LiReOs<sub>4</sub>Ir<sub>2</sub> in P-6m2, no. 187
functional: r2SCAN meta-GGA
volume: 14.1 A^3/atom